{"compound": "tetragonal ZrO2 (P42/nmc) whose cation sites are 6.25% Al and 6.25% Sc and whose O sites are 3.12% vacant for charge compensation", "system": "stress-free, Zr28Al2Sc2O62 SQS supercell, one configuration", "method": "DFT (r2SCAN)", "remark": "the same calculation in r2SCAN+rVV10 missed its lab check; the tetragonal cell is distorted, and is tetragonal only on average", "orientationally averaged static dielectric constant, clamped cell": 36.1, "lowest principal static κ at fixed strain": 24.4, "middle principal static relative permittivity at fixed strain": 34.6, "largest principal static dielectric constant at fixed strain": 49.2}
{"compound": "decomposition of adsorbed Ir(CH2CHCH2)2(CH2CHCH) to adsorbed Ir(CH2CHCH2)2 and adsorbed CH2CHCH on the Ir(111) surface", "method": "harmonic transition-state theory on RPBE//rev-vdW-DF2", "log₁₀ of the forward rate constant kf (s⁻¹) at 200 °C": 11.9, "log₁₀ of the forward rate constant kf (s⁻¹) at 300 °C": 12.3, "log₁₀ of the forward rate constant kf (s⁻¹) at 400 °C": 12.5, "log10 of the reverse rate constant in s⁻¹ at 300 °C, per site at unit coverages": 5.1}
{"compound": "gaseous SnBr2I", "system": "name: dibromoiodotin", "method": "B2GP-PLYP-D3(BJ)//ωB97X-D3(BJ)", "remark": "not checked against measurements; probably a little low, as the bonds to iodine come out too short", "vertical first electron affinity [eV]": 3.24, "negative-ion vertical detachment energy [eV]": 4.24}
{"compound": "bare, unpassivated (110) NiAl", "system": "surface Al atom (bonded to 6 Ni and 4 Al, and to F of the adsorbate; 0.1 Å above the adsorbate-free surface's top heavy atom) beside intact adsorbed SiMe3F, θ = 1.08 nm⁻²", "method": "PBEsol ΔSCF on r2SCAN+rVV10 geometries", "remark": "its lab check passed, but had no case like this", "aluminum 2p3/2 core-electron binding energy shift (ΔCEBE) from the same level in the substrate [eV]": 0.42}
{"compound": "reaction Ni(cyclo[C(CHCH3)CHCHCHCH])(EtCp)* → Ni(EtCp)* + cyclo[C(CHCH3)CHCHCHCH]* on Ni-terminated δ-Ni2Si(100) (axes b < a < c)", "method": "RPBE//rev-vdW-DF2", "remark": "the saddle has no imaginary mode on a rigid slab; the barrier may be too low, as DFT didn't follow the whole path", "barrier height from the adsorbed reactant to the transition state [eV]": 0.69}
{"compound": "cubic Y2O3", "space_group": "Ia-3", "system": "interstitial N, in the growth that favours it most, with chemical potentials relative to the elements of -1.03 eV for N", "method": "r2SCAN with HSE06 band edges", "remark": "a lower state may be missing; not checked against measurements", "formation energy (EF = Eg/2) [eV]": 4.83}
{"compound": "zirconium disilicide(111) surface", "space_group": "Cmcm", "system": "outer planes as cut: Zr/Si/Si2/Si at depths of 0.0/0.1/0.9/1.7 Å, axes: 3.7 × 14.8 × 3.7 Å", "observed": "ZrSi2 (Cmcm): work function = 4.1 eV", "method": "r2SCAN+rVV10//rev-vdW-DF2", "remark": "not checked against measurements", "work function φ [eV]": 4.03}
{"compound": "InMe3 adsorbed on dried amorphous SiO2, with strained, exposed Si and 1.4 free OH per nm²", "system": "molecularly adsorbed at 0.69 per nm²", "method": "ωB97M-V//r2SCAN+rVV10", "remark": "the same calculation in r2SCAN+rVV10 missed its lab check; one small patch, and a learned potential made the glass; the surface is metastable, as it has a lower form; at best metastable, as a reacted form is lower in r2SCAN+rVV10", "adsorption energy (negative if bound) [eV]": -0.84}
{"compound": "reconstructed hydroxylated hexagonal La2O3(0001) with OH groups after adsorption of 6.7 HF/nm²", "system": "surface area of 1.20 nm² per cell", "method": "r2SCAN+rVV10", "remark": "a rebuilt layer, which a real surface needn't reach", "broken backbonds per supercell": 15}
{"compound": "pseudomorphic Ir/Fe(100)", "method": "DFT (PBEsol)", "remark": "the same calculation in r2SCAN+rVV10 missed its lab check on wetting", "energy per atom to add ML 1, referenced to strain-free bulk metal (negative if wetting) [eV]": -0.04, "layer-resolved formation energy per atom, ML 2, relative to unstrained bulk metal [eV]": 0.31, "layer-resolved formation energy per atom, ML 3, relative to unstrained bulk metal [eV]": -0.07, "excess surface energy of the monolayer-covered substrate over the bare substrate, bulk-metal reference [J m⁻²]": -0.08, "monolayer binding energy per adatom, relative to atoms in vacuum, for the first ML (> 0 if bound) [eV]": 8.41, "energy change per atom on swapping the first monolayer with the substrate's outermost layer [eV]": 0.02}
{"compound": "gas-phase reaction HCl + Si(CH3)(OSiH3)3 → CH4 + SiCl(OSiH3)3", "system": "second reactant: a molecular model of a methyl; surface modeled: a low-k organosilicate", "method": "ωB97X-D3(BJ)", "reacting H-Cl bond length in reactant 1 [Å]": 1.28, "H–Cl Mayer bond order in the first reactant (reacting bond)": 0.99, "R_Si–C (reacting bond in reactant 2) [Å]": 1.84, "Mayer bond order of the reacting Si-C bond in the second reactant": 1.22, "Hirshfeld partial charge on Si at the reaction site of the second reactant [e]": 0.57}
{"compound": "initially clean buckled-dimer Si(100)-p(2×2) with 10.2 Cl atoms added per nm²", "system": "one impact of a neutral 25 eV Ar atom, incident along the normal, on a line that passes 1.55 Å from Cl 0.7 Å below the top and 1.81 Å from Cl 1.9 Å below the top, slab at 0 K, depths below the host's highest atom, negative above it", "method": "r2SCAN molecular dynamics", "remark": "one trajectory, not a mean", "depth of the incident particle at 40.9 fs [Å]": 1.09, "depth of the incident particle at 90.7 fs [Å]": 3.34, "depth of the incident particle at 196.8 fs [Å]": 2.58, "depth of the incident particle at 340.8 fs [Å]": -0.56, "depth of the incident particle at 445.8 fs [Å]": -3.78}
{"compound": "gaseous AcOnBu", "system": "name: butyl acetate", "method": "B2GP-PLYP-D3(BJ)//ωB97X-D3(BJ)", "remark": "not checked against measurements; not a one-electron transition, so may not be a spectrum's first strong band; the ion is at best metastable", "VDE of the anion (dissociated into weakly bound fragments) [eV]": 4.00}
{"compound": "model 2 of the SiO2/Si(001) interface", "system": "Si atom (bonded to 1 O at 1.65 Å and 3 Si at 2.31 to 2.38 Å; 1.7 Å from the defect's centre; 1.2 Å into the Si from the interface) at an O vacancy with added H (charge -1; 1.1 Å into the Si from the interface) in a stack", "method": "HSE06 ΔSCF", "remark": "atoms' shifts narrowly missed their lab check; one small model of the interface; the passivant doesn't stay bonded at the defect; the frozen core made Si's shifts 12% too large in test molecules", "Si 2p chemical shift relative to the same atom in the absence of the defect [eV]": -1.26}
{"compound": "Si0.5Ge0.5(100)-(2×1):F (one F per dimer atom)", "system": "etch step (*GeF)(*Si)2SiF + HF(g) → (*GeF)(*Si)SiF2 + *SiH (HF breaking the Si-Si back bond), scission of the 2.36 Å bond at the Si center initially coordinated by one F (1.60 Å), two Si (2.35, 2.36 Å) and one Ge (2.47 Å), 1.22 nm² cell", "method": "RPBE//r2SCAN+rVV10", "remark": "r2SCAN+rVV10 missed its lab check on barriers; one random arrangement of the alloy", "forward barrier from the adsorbed state [eV]": 1.61, "ΔE‡ measured from the separated reactants [eV]": 1.48, "backward barrier [eV]": 1.87}
{"compound": "α-Al2O3", "space_group": "R-3c", "system": "interstitial O next to interstitial O, charge +1, spin 1/2, about C1 symmetry, nucleus: Al with 5 O at 1.77 to 2.11 Å, 2.48 Å from the atom with the most spin", "method": "hybrid DFT (HSE06)", "remark": "the sign means little, as η is near 1", "e²qQ/h of ²⁷Al [MHz]": -7.48, "EFG asymmetry parameter η": 0.94}
{"compound": "an O vacancy with added 2 H near the interface of amorphous HfO2 on amorphous InGaZn4O7", "system": "0.9 Å into the amorphous InGaZn4O7 from interface 2", "method": "hybrid DFT (HSE06)", "remark": "one site in one model", "M_tot (spin) for charge state +1 [Bohr magnetons]": 1, "peak single-atom spin from Hirshfeld population analysis, on In, in the +1 charge state [Bohr magnetons]": 0.26}
{"compound": "gas-phase protolysis MoH2Cp2 + HI → MoHCp2I + H2", "method": "ωB97M-V//ωB97X-D3(BJ)", "remark": "this method missed its lab check on activation energies", "298 K activation enthalpy for the singlet channel measured from the separated-reactant asymptote [kJ mol⁻¹]": 71.7}
{"compound": "aluminum", "space_group": "Fm-3m", "system": "ledge along [010] on the (100)-oriented surface, no reconstruction, monolayer-high, from the (501) vicinal surface with 10.0 Å wide terraces", "method": "LDA on rescaled PBEsol geometries", "remark": "rough, as it depends on the slab's thickness; such dipoles came out smaller than the few measured ones", "electric dipole moment of one repeat length of step (positive for work function change ΔΦ < 0) [D]": 0.065}
{"compound": "the reaction Ru(CH2CHCH2)2(cod)(g) + 14 NH3(g) → Ru(s) + 14 HCN(g) + 25 H2(g)", "system": "cod: 1,5-cyclooctadiene", "method": "RPBE//rev-vdW-DF2", "remark": "this method missed its lab check, putting depositions too far uphill", "ΔE_rxn (electronic) [eV]": 27.69, "Gibbs free energy of reaction at 200 °C and 1 bar partial pressure of each gas [eV]": 6.26, "Gibbs free energy of reaction at 300 °C and 1 bar partial pressure of each gas [eV]": 3.00, "Gibbs free energy of reaction at 400 °C and 1 bar partial pressure of each gas [eV]": -0.33}
{"compound": "As in place of one Ni atom 0.3 Å below the Ni/Si-terminated NiSi(111) surface", "system": "axes b < a < c, As relaxes off the site", "method": "RPBE on rescaled rev-vdW-DF2 geometries", "remark": "the same calculation in rev-vdW-DF2 missed its lab check on pure metals; reference state: metastable, as a structure with a displaced host atom lies over 1 eV lower", "seg. energy (ref. like site at depth 4.0 Å, negative favors this site) [eV]": -2.83}
{"compound": "amorphous In-Ga-Zn-O (In:Ga:Zn = 3:1:1)", "system": "12 O atoms (those within 4 Å of the defect) at an O vacancy (charge +2; the missing O was bonded to 2 In and 1 Ga; nearest metals Ga at 1.9 Å, In at 2.2 Å, In at 2.2 Å, In at 3.4 Å and In at 3.8 Å)", "method": "DFT (r2SCAN)", "remark": "not checked against measurements; a learned potential made the glass; includes a lasting rearrangement of the glass; without the cell's charged background, about 0.2 eV higher per unit of positive charge", "average O 1s XPS binding-energy shift (initial-state approximation, referenced to the same atoms without the defect) [eV]": 0.19}
{"compound": "Ir(CH2CHCH2)(CO)3(a) + H(a) → Ir(CO)3(a) + CH3CHCH2(a) step at the silicon-terminated (011) plane of IrSi (indexed with b < a < c)", "method": "rev-vdW-DF2", "remark": "this method puts whole depositions too far uphill", "reaction energy with each species adsorbed separately [eV]": -0.90}
{"compound": "ScAl7N8", "space_group": "Cm", "system": "C replacing Al, ordered alloy, Wyckoff position 2a, coordinated by 4 N at an average distance of 1.91 Å", "method": "DFT (r2SCAN)", "Bader charge on C for defect charge state q = +1 [e]": 1.28, "Bader charge on C for defect charge state q = -1 [e]": 0.58, "Bader charge on C for defect charge state q = -2 [e]": 0.09}